Calculated properties

Crystal & Case & Method & Result \\
\hline
adsorbate-free monoclinic ZrO2(001) surface after reconstruction & recoil ejection of O from the surface, kick along the outward normal to the O atom, which has 2 O-Zr bonds to the surface and is outermost, 1.07 nm² cell at 0 K, one trajectory after a recoil of 10.22 eV & r2SCAN molecular dynamics & perpendicular kinetic energy E⊥ of O at 4.99 fs 8.50 eV; perpendicular kinetic energy E⊥ of O at 10.82 fs 5.32 eV; perpendicular kinetic energy E⊥ of O at 16.99 fs 3.43 eV; perpendicular kinetic energy E⊥ of O at 26.04 fs 2.27 eV; perpendicular kinetic energy E⊥ of O at 37.22 fs 1.44 eV; perpendicular kinetic energy E⊥ of O at 50.97 fs 0.96 eV \\
initially bare Ru(10-10), then modified (added O: 2.2 per nm²) & recoil ejection of O from the surface, kick along the outward normal to the O atom, which has 3 O-Ru bonds to the surface and is outermost, 0.92 nm² cell at 0 K, one trajectory after a recoil of 6.315 eV & r2SCAN molecular dynamics & perpendicular kinetic energy E⊥ of O at 6.38 fs 4.94 eV; perpendicular kinetic energy E⊥ of O at 14.24 fs 2.74 eV; perpendicular kinetic energy E⊥ of O at 24.53 fs 1.56 eV; perpendicular kinetic energy E⊥ of O at 37.46 fs 0.87 eV; perpendicular kinetic energy E⊥ of O at 55.93 fs 0.49 eV; perpendicular kinetic energy E⊥ of O at 76.79 fs 0.33 eV \\